Simulation summary

When Cd5OS4 [I-4] is calculated with r²SCAN+D4, the shear modulus is 16 GPa and the Young's modulus is 46 GPa.
We ran DFT (r2SCAN) on Heusler Pd2MnAl [Fm-3m] and found that its shear modulus is 42 GPa and its Young's modulus is 115 GPa.
We ran DFT (r2SCAN) on rock salt HoSb and found that its shear modulus is 42 GPa and its Young's modulus is 105 GPa.
When CO2 [R-3c] is calculated with DFT (r2SCAN), the shear modulus is 3 GPa and the Young's modulus is 7 GPa. When CO2 (solid, Pa-3) is measured, the Young's modulus is 13.12 GPa (80 K).
When GdHCl2 [P63/mmc] is calculated with r²SCAN+rVV10, the shear modulus is 20 GPa and the Young's modulus is 49 GPa.
When CaIn2P2 [P63/mmc] is calculated with DFT (r2SCAN), the shear modulus is 40 GPa and the Young's modulus is 98 GPa.
When Na2Mo2O7 [P-1] is calculated with DFT (r2SCAN), the shear modulus is 23 GPa and the Young's modulus is 59 GPa.
When α-Cr2SrO4 is calculated with DFT (r2SCAN), the shear modulus is 62 GPa and the Young's modulus is 162 GPa.